We ran r2SCAN+rVV10 on an Sc adatom on free-standing bicrystalline graphene with a pentagon-heptagon tilt boundary, θ = 21.8° (where the adatom comes to rest) (remark: the spin state depends on the k-mesh) and found that its Hirshfeld moment of Sc is 0.69 μB and its net spin moment is 1 μB.